Computed values

* Y2CoPd3 (R-3m): TASK average DOS within approximately ±0.2 eV of the Fermi level 0.515 states/eV per atom, spin polarization near the Fermi level -37.04 %, maximum local spin moment 1.886 μ_B
* Ag, -1.5% isotropic strain within the (110) plane: MS-B86bl (remark: doubtful) strain energy Es 3.726 meV per atom
* Mo₉Ta₃W₄ (Pm3̄m), +2.4% isotropic strain within the (110) plane: PET-OMAD-S (machine-learned potential) strain energy Es 20.10 meV per atom, average in-plane stress (σxx + σyy)/2 (tensile > 0) 8.251 GPa
* Sn₂GaLu (P4/nmm): DFT-PBEsol volume 22.2 Å³ per atom
* Sr2SiCN4 (C2/m), -1.6% biaxial strain in the (001) plane: MACE-MPA-0 (machine-learned potential) strain energy Es 1.757 meV per atom, average in-plane stress (σxx + σyy)/2 (tensile > 0) -0.927 GPa
* Ti2WPt3 (P3m1), at 3 GPa: r2SCAN-L computed electronic band gap 0.00 eV
* Au₅Ag₃Ti₄ (I4mm), ordered, space group I4mm, 60% unlike pairs: TPSS average DOS within approximately ±0.4 eV of the Fermi level 0.439 states/eV per atom
* HgHO (C2/m): rev-vdW-DF2 computed minimum direct band gap 0.177 eV